Calculated properties

Compound & Case & Theory & Remark & Result \\
\hline
amorphous As2Se3 & one N2 molecule, at one cell's bottleneck, centred 2.17 Å from the nearest atom of the undisturbed glass, closest contact N to As 2.96 Å & rev-vdW-DF2 on r2SCAN+rVV10 geometries & not checked against measurements; a learned potential made the glass; one of the path's saddles is unconfirmed, so the barrier may be too low; a lower path may be missing; the top is approximate, as no saddle converged & activation energy of permeability (peak of the lowest-barrier path across the glass, gas-phase reference) 0.91 eV; migration energy E$_{m}$ (deepest site to the peak of the lowest-barrier path across the glass) 0.94 eV \\
amorphous phase of TiSi$_{2}$O$_{6}$ & one Kr atom, at one cell's bottleneck, in a ring of 2 Ti, 4 Si and 6 O atoms, centred 2.2 Å from the nearest atom of the undisturbed glass, closest contact Kr to O 2.73 Å & PBE0-D3(BJ) on r2SCAN+rVV10 geometries & not checked against measurements; a learned potential made the glass; bonds of the glass change & activation energy of permeability (peak of the lowest-barrier path across the glass, gas-phase reference) 1.92 eV; migration energy E$_{m}$ (deepest site to the peak of the lowest-barrier path across the glass) 2.20 eV \\
amorphous phase of La$_{2}$Si$_{2}$O$_{7}$ & one Ne atom, at one cell's bottleneck, in a ring of 3 La, 2 Si and 5 O atoms, centred 1.39 Å from the nearest atom of the undisturbed glass, closest contact Ne to O 2.40 Å & r2SCAN on r2SCAN+rVV10 geometries & not checked against measurements; a learned potential made the glass; bonds of the glass change; the energy may include a settling of the glass; the top is approximate, as no saddle converged & activation energy of permeability (peak of the lowest-barrier path across the glass, gas-phase reference) 1.67 eV; migration energy E$_{m}$ (deepest site to the peak of the lowest-barrier path across the glass) 1.52 eV \\
amorphous GeSe2 & one He atom, at one cell's bottleneck, centred 2.21 Å from the nearest atom of the undisturbed glass, closest contact He to Se 2.81 Å & PBE0-D3(BJ) on r2SCAN+rVV10 geometries & not checked against measurements; a learned potential made the glass & activation energy of permeability (peak of the lowest-barrier path across the glass, gas-phase reference) 0.28 eV; migration energy E$_{m}$ (deepest site to the peak of the lowest-barrier path across the glass) 0.31 eV \\
amorphous InGaZnO4 & one Ar atom, at one cell's bottleneck, centred 0.75 Å from the nearest atom of the undisturbed glass, closest contact Ar to In 2.70 Å & rev-vdW-DF2 on r2SCAN+rVV10 geometries & not checked against measurements; a learned potential made the glass; bonds of the glass change; the gas only turns or shifts at the saddle; a lower path may be missing & activation energy of permeability (peak of the lowest-barrier path across the glass, gas-phase reference) 4.48 eV; migration energy E$_{m}$ (deepest site to the peak of the lowest-barrier path across the glass) 2.58 eV \\
amorphous phase of ZnSnO$_{3}$ & one H2 molecule, single-cell bottleneck, center-to-nearest-atom distance 1.38 Å in the pristine glass, closest approach 1.87 Å between H and Zn & r2SCAN+rVV10 & not checked against measurements; a learned potential made the glass; bonds of the glass change; for the intact gas, which may also react with the glass; the gas reacts beyond the saddle; the energy may include a settling of the glass & activation energy of permeability (peak of the lowest-barrier path across the glass, gas-phase reference) 1.61 eV; migration energy E$_{m}$ (deepest site to the peak of the lowest-barrier path across the glass) 1.35 eV; zero-point energy (ZPE) correction to the energy barrier for permeation 0.16 eV \\
amorphous SiOₓ with x = 1.75 (modelled as Si40O70) & one HF molecule, at one cell's bottleneck, in a ring of 8 Si and 7 O atoms, centred 2.48 Å from the nearest atom of the undisturbed glass, closest contact H to O 1.66 Å & r2SCAN+rVV10 & not checked against measurements; the glass is a bond-switching model & activation energy of permeability (peak of the lowest-barrier path across the glass, gas-phase reference) -0.20 eV; migration energy E$_{m}$ (deepest site to the peak of the lowest-barrier path across the glass) 0.35 eV; zero-point energy (ZPE) correction to the energy barrier for permeation 0.08 eV \\
amorphous phase of Y$_{2}$Si$_{2}$O$_{7}$ & one N2 molecule, at one cell's bottleneck, in a ring of 2 Y, 3 Si and 5 O atoms, centred 1.1 Å from the nearest atom of the undisturbed glass, closest contact N to O 2.23 Å & PBE0-D3(BJ) on r2SCAN+rVV10 geometries & not checked against measurements; a learned potential made the glass; bonds of the glass change; a lower path may be missing & activation energy of permeability (peak of the lowest-barrier path across the glass, gas-phase reference) 3.58 eV; migration energy E$_{m}$ (deepest site to the peak of the lowest-barrier path across the glass) 2.94 eV \\
amorphous phase of MgSiO$_{3}$ & one H2O molecule, at one cell's bottleneck, in a ring of 1 Mg, 4 Si and 5 O atoms, centred 1.8 Å from the nearest atom of the undisturbed glass, closest contact H to O 1.57 Å & rev-vdW-DF2 on r2SCAN+rVV10 geometries & not checked against measurements; a learned potential made the glass; bonds of the glass change; for the intact gas, which may also react with the glass; a lower path may be missing & activation energy of permeability (peak of the lowest-barrier path across the glass, gas-phase reference) 1.58 eV; migration energy E$_{m}$ (deepest site to the peak of the lowest-barrier path across the glass) 2.79 eV \\
amorphous phase of Zr$_{2}$Al$_{2}$O$_{7}$ & one Ne atom, at one cell's bottleneck, in a ring of 4 Al, 1 Zr and 5 O atoms, centred 0.91 Å from the nearest atom of the undisturbed glass, closest contact Ne to O 2.24 Å & r2SCAN on r2SCAN+rVV10 geometries & not checked against measurements; a learned potential made the glass; bonds of the glass change & activation energy of permeability (peak of the lowest-barrier path across the glass, gas-phase reference) 3.33 eV; migration energy E$_{m}$ (deepest site to the peak of the lowest-barrier path across the glass) 3.06 eV \\